Calculated properties

crystal, case, theory, remark, adsorption energy E_ads (negative = exothermic) [eV]
"iPrOH adsorbed on Si(110), with one H on each top Si atom", "not dissociated, surface concentration 0.80E14 cm-2", r2SCAN+rVV10, not checked against measurements, -0.30